Calculated properties

- the reaction CH3C(C)CHC(CH2)CH3* → CH3C(C)CHC(CH)CH3* + H* on Ru(0001): rev-vdW-DF2 d_TS(C-H), breaking bond 1.48 Å, imaginary frequency of the transition state (magnitude, rigid slab) 803 cm⁻¹, q_ads(TS), net Bader charge -0.82 e, zero-point energy correction to the forward activation energy -0.12 eV
- reaction RhCp(CO)2* + O* → Rh(cyclo[CCHCHCHCH])(CO)2* + OH* on Rh(211): rev-vdW-DF2 (remark: the barrier may be far too high, as the path may not begin at the reactant's lowest pose) d_TS(C-H), breaking bond 1.47 Å, H-O bond length in the transition state (forming bond) 1.26 Å, imaginary frequency of the transition state (magnitude, rigid slab) 1655 cm⁻¹, q_ads(TS), net Bader charge -1.15 e, zero-point energy correction to the forward activation energy -0.21 eV
- reaction Mo(EtCp)* + O* → Mo(cyclo[C(CHCH3)CHCHCHCH])* + OH* on Mo(110): rev-vdW-DF2 (remark: the barrier may be too low, as DFT didn't follow the whole path) d_TS(C-H), breaking bond 1.60 Å, H-O bond length in the transition state (forming bond) 1.10 Å, imaginary frequency of the transition state (magnitude, rigid slab) 332 cm⁻¹, q_ads(TS), net Bader charge -1.52 e, zero-point energy correction to the forward activation energy -0.08 eV
- reaction Ir(cod)(Cp)* → Ir(cyclo[CCH2CH2CHCHCH2CH2CH])(Cp)* + H* on Ir(111), cod: 1,5-cyclooctadiene: rev-vdW-DF2 d_TS(C-H), breaking bond 1.35 Å, imaginary frequency of the transition state (magnitude, rigid slab) 222 cm⁻¹, q_ads(TS), net Bader charge 0.15 e, zero-point energy correction to the forward activation energy -0.18 eV
- reaction Ni(CH2CHCH2)(Cp)* → Ni(CH2CCH2)(Cp)* + H* on Ni-terminated δ-Ni2Si(100) (axes b < a < c): rev-vdW-DF2 (remark: the barrier may be too low, as DFT didn't follow the whole path; DFT didn't follow the whole path) d_TS(C-H), breaking bond 1.76 Å, imaginary frequency of the transition state (magnitude, rigid slab) 729 cm⁻¹, q_ads(TS), net Bader charge -0.72 e, zero-point energy correction to the forward activation energy -0.21 eV
- CH3(ads) → CH2(ads) + H(ads) on Al-terminated Al3Ti(110): rev-vdW-DF2 d_TS(C-H), breaking bond 1.68 Å, imaginary frequency of the transition state (magnitude, rigid slab) 880 cm⁻¹, q_ads(TS), net Bader charge -1.71 e, zero-point energy correction to the forward activation energy -0.19 eV
- dissociation of adsorbed CH3CHCH2 into adsorbed CH3CCH2 and H on Cu(111): rev-vdW-DF2 d_TS(C-H), breaking bond 1.77 Å, imaginary frequency of the transition state (magnitude, rigid slab) 750 cm⁻¹, q_ads(TS), net Bader charge -0.26 e, zero-point energy correction to the forward activation energy -0.20 eV